r2SCAN meta-GGA predicts that Fe1 Li3 O7 Si2 (P2_1, #4) has an enthalpy of formation of -2.49 eV/atom.